DFT results

At the r2SCAN shifted to the HSE06 gap level, Ga2AlN3 (gallium aluminum nitride) (Imm2) shows a n(0) of 2.15, an electronic dielectric constant of 4.64, a real part of the complex refractive index at 589 nm of 2.21, a birefringence Δn at long wavelengths of 0.004, a birefringence Δn at 589 nm of 0.003 and a V-number of 30.

At the r2SCAN+rVV10 shifted to the HSE06 gap level, Pt(NH3)2(OH)Cl·H2O (P21/c) shows a n(0) of 1.72, an electronic dielectric constant of 2.94, a real part of the complex refractive index at 589 nm of 1.74, a birefringence Δn at long wavelengths of 0.079, a birefringence Δn at 589 nm of 0.088 and a V-number of 42.

At the r2SCAN+rVV10 shifted to the HSE06 gap level, C17H11MnN5S2 (C2/c) shows a n(0) of 1.85, an electronic dielectric constant of 3.44, a real part of the complex refractive index at 589 nm of 1.92, a birefringence Δn at long wavelengths of 0.350, a birefringence Δn at 589 nm of 0.393 and a lowest photon energy with direct absorption coefficient α_dir ≥ 1 μm⁻¹ of 3.51 eV.

According to r2SCAN+U shifted to the HSE06 gap, FeGeO3 clinopyroxene has a n(0) of 1.92, an electronic dielectric constant of 3.68, a real part of the complex refractive index at 589 nm of 1.97, a birefringence Δn at long wavelengths of 0.039, a birefringence Δn at 589 nm of 0.045 and a lowest photon energy with direct absorption coefficient α_dir ≥ 1 μm⁻¹ of 3.38 eV.

According to r2SCAN+U shifted to the HSE06 gap, Sr3BiMn2Ti2O12 (C2/m) has a n(0) of 2.62, an electronic dielectric constant of 6.89, a birefringence Δn at long wavelengths of 0.492, a birefringence Δn at 589 nm of 0.715, a lowest photon energy with direct absorption coefficient α_dir ≥ 1 μm⁻¹ of 1.94 eV and a calculated absorption onset relative to the band gap of 0.06 eV.

At the r2SCAN shifted to the HSE06 gap level, MgAl2GeO6 (C2/c) shows a n(0) of 1.68, an electronic dielectric constant of 2.81, a real part of the complex refractive index at 589 nm of 1.69, a birefringence Δn at long wavelengths of 0.059, a birefringence Δn at 589 nm of 0.061 and a V-number of 55.

According to r2SCAN+rVV10 shifted to the HSE06 gap, MgHTe (C2/m) has a n(0) of 2.16, an electronic dielectric constant of 4.67, a real part of the complex refractive index at 589 nm of 2.28, a birefringence Δn at long wavelengths of 0.083, a birefringence Δn at 589 nm of 0.104 and a V-number of 14.

According to r2SCAN shifted to the HSE06 gap, CaMg2MnSe4 (calcium magnesium manganese selenide) (I4/mmm) has a n(0) of 2.50, an electronic dielectric constant of 6.27, a real part of the complex refractive index at 589 nm of 2.68, a birefringence Δn at long wavelengths of 0.026, a birefringence Δn at 589 nm of 0.047 and a lowest photon energy with direct absorption coefficient α_dir ≥ 1 μm⁻¹ of 2.85 eV.